DFT results

The reaction O-H* + SiH3(NiPr2) → O-SiH3* + HNiPr2 (first ligand exchange) on 4H-SiC(0001) with one OH on each top Si atom (A = 0.98 nm² per surface cell) was studied in r2SCAN+rVV10 (remark: on the hexagonally stacked one of this polytype's two terraces), where its q$_{Bader}$ of the reacting O atom at the TS equals -1.54 e, its q$_{Bader}$ of the reacting H atom at the TS equals 0.57 e, its q$_{Bader}$ of the reacting Si atom at the TS equals 2.87 e and its q$_{Bader}$ of the reacting N atom at the TS equals -1.40 e.